## WGa15Ge4Sb8Te4 (space group Cm)
LAK results
calculated band gap in LAK: 0.32 eV